Compound, System, Theory, Remark, Result
reactant complex of the gas-phase reaction Hf(N(CH3)2)3Cp + SiH3OH → Hf(N(CH3)2)2(OSiH3)Cp + HN(CH3)2, "singlet; second reactant: a molecular model of a lone silanol, in its smallest model; surface modeled: silica", ωB97X-D3(BJ), -, Hf-N distance (bond that the reaction breaks) 2.07 Å; Hf-N Mayer bond order (bond that the reaction breaks) 1.07; H-O distance (bond that the reaction breaks) 0.96 Å; H-O Mayer bond order (bond that the reaction breaks) 0.93; Hf-O distance (bond that the reaction forms) 2.26 Å; Hf-O Mayer bond order (bond that the reaction forms) 0.37
fcc Cu, "gold-vacancy complex, in the lowest-energy configuration along its migration path", PBEsol, a rival form or path lies close; this method missed its lab check, relaxation volume 2.3 Å³
cubic AlAs, "complex of the arsenic vacancy and a carbon-for-arsenic substitution, lowest-energy structure taken separately for each charge", r²SCAN, not checked against measurements, "relaxation volume (charge 0) -39.7 Å³; slope of the formation energy with tensile biaxial strain in the (001) plane (charge 0, minimum over orientations) 157 meV/%; slope of the formation energy with tensile biaxial strain in the (001) plane (charge 0, maximum over orientations) 217 meV/%; slope of the formation energy with tensile strain under uniaxial stress along [110] (charge 0, minimum over orientations) 37 meV/%; slope of the formation energy with tensile strain under uniaxial stress along [110] (charge 0, maximum over orientations) 133 meV/%"
low-density non-crystalline InGaZnO4 (mass density 5.53 g/cm³), "O atom (bonded to 2 In and 1 Ga; 3.10 Å from the defect) at an O vacancy (charge 0; the missing O was bonded to 1 In, 1 Ga and 2 Zn; nearest metals Ga at 1.6 Å, Zn at 1.8 Å, In at 2.2 Å, Zn at 2.6 Å and Ga at 3.5 Å)", LAK on r2SCAN geometries, such values missed their lab check; a learned potential made the glass, quadrupole coupling C_Q of ¹⁷O 4.66 MHz